Simulation summary

We ran PBE on VIr4 (I4/m) and found that its volume is 14.2 Å³ per atom.

We ran HSEsol on NaCl-type magnesium selenide and found that its formation energy is -1.44 eV per atom. When MgSe (Fm-3m) is measured, the formation enthalpy is -272 kJ/mol, or -1.41 eV/atom (NaCl type (B1), 298 K).

When hexagonal Ga2OsHf6 (P-62m, hexagonal) is calculated with r2SCAN, the volume is 19.7 Å³ per atom.

When hexagonal AlMg2B2 (P-6m2, hexagonal) is calculated with r2SCAN, the shear modulus is 58 GPa and the Young's modulus is 144 GPa.

When cubic InMoTi2 (Fm-3m, cubic) is calculated with r2SCAN, the shear modulus is 41.7 GPa and the Young's modulus is 114 GPa.

When LuCuSe2 (P3m1) is calculated with HSE06, the theoretical least direct gap is 2.43 eV.

We ran PBE on monoclinic Ag2Cs12S5 (C2/m, monoclinic) and found that its density is 3.17 g/cm³ and its cohesive energy is 2.29 eV/atom.

We ran PBE on Heusler AlHfPd2 (Fm-3m, cubic) and found that its volume is 16.6 Å³ per atom.

When tetragonal AuTlS2 (P4/mbm, tetragonal) is calculated with HSEsol, the theoretical least direct gap is 1.16 eV, the density is 7.96 g/cm³ and the energy above competing phases is 33 meV/atom.

We ran r2SCAN+U on SrFe2O4 (R-3m) and found that its theoretical band gap is 1.35 eV.

We ran r2SCAN+D4 on LaAcMo2N6 (Pm) and found that its density is 8.01 g/cm³.

When tetragonal MnCu3K4F12 (P4_2/mmc, tetragonal) is calculated with r2SCAN, the volume is 13.4 Å³ per atom.

When trigonal CrYSbO6 (P312, trigonal) is calculated with r2SCAN+U, the formation energy is -2.46 eV per atom.

We ran PBE on monoclinic AuLi5O4 (C2/m, monoclinic) and found that its density is 4.67 g/cm³, its energy above competing phases is -16 meV/atom and its cohesive energy is 3.90 eV/atom.

When CsCrBr2Cl (Pbcn) is calculated with r2SCAN+rVV10, the theoretical band gap is 0.98 eV.

When orthorhombic ReNdB2 (Pnma, orthorhombic) is calculated with PBE, the shear modulus is 116 GPa and the Young's modulus is 289 GPa.

We ran r2SCAN on orthorhombic Pt2ScY (Pbcm, orthorhombic) and found that its density is 10.71 g/cm³, its energy above competing phases is 25 meV/atom, its cohesive energy is 6.18 eV/atom and its states at Fermi level is 0.72 per eV per atom.

When monoclinic sodium aurate (C2/m, monoclinic) is calculated with r2SCANh, the net magnetic moment is 0.00 μB per atom.

When Na3Nb(O2)4 (I-42m) is calculated with r2SCAN, the net magnetic moment is 0.00 μB per atom.

We ran r2SCAN+D4 on orthorhombic IrAsTe (Pmn2_1, orthorhombic) and found that its volume is 20.5 Å³ per atom.

When orthorhombic Mn2NbScGe2 (Pmn2_1, orthorhombic) is calculated with PBE, the formation energy is -0.44 eV per atom.

When tetragonal Mn2CsAsPo (P4/mmm, tetragonal) is calculated with r2SCAN+rVV10, the density is 5.88 g/cm³, the energy above competing phases is 11 meV/atom and the cohesive energy is 3.31 eV/atom.

When trigonal ordered Mg0.8Hg0.2S (P-3m1, trigonal) is calculated with r2SCAN+rVV10, the density is 4.03 g/cm³, the energy above competing phases is 55 meV/atom and the cohesive energy is 3.69 eV/atom.

When tetragonal YGeTe (P4/nmm, tetragonal) is calculated with r2SCAN, the formation energy is -1.02 eV per atom.

When cubic Ar2YInF6 (Fm-3m, cubic) is calculated with HSE06, the theoretical least direct gap is 8.05 eV, the density is 4.10 g/cm³ and the energy above competing phases is 97 meV/atom.

When orthorhombic Cu2Li4S3 (Fmmm, orthorhombic) is calculated with r2SCAN+rVV10, the density is 2.89 g/cm³, the energy above competing phases is 42 meV/atom and the cohesive energy is 3.70 eV/atom.

We ran HSE06 on orthorhombic Nb2Hf4O13 (Ima2, orthorhombic) and found that its volume is 10.6 Å³ per atom.

We ran r2SCAN+rVV10 on monoclinic Fe2O3H3Br (Pm, monoclinic) and found that its formation energy is -1.07 eV per atom.

When K3RhO4 (I-42m) is calculated with r2SCAN, the largest atomic moment is 1.47 μB and the magnetisation is 0.32 T.

When tetragonal LuCsBr4 (I4_1/a, tetragonal) is calculated with PBE, the density is 3.80 g/cm³, the energy above competing phases is 79 meV/atom and the cohesive energy is 3.53 eV/atom.

When orthorhombic ZnLuKSe3 (Cmcm, orthorhombic) is calculated with derived from G₀W₀@HSE06, the widening of HSE06's gap by G0W0 is 0.90 eV.

We ran r2SCAN+D4 on MoCl2 (C2/m) and found that its formation energy is -1.09 eV per atom. As measured, MoCl2 (Cmce) has a formation enthalpy of -67.4 kcal/mol (298 K).